Simulation summary

Crystal & Space group & Case & Method & Remark & Ga-As bond length (most elongated bond of this type) under a tensile strain of 25% [angstrom] \\
\hline
gallium monoarsenide & No. 216 & [100] tensile test at a constant confining pressure of 8 GPa, other stresses relaxed, stress and strain measured from the hydrostatically compressed state & r2SCAN meta-GGA & past the first instability in r2SCAN & 2.507 \\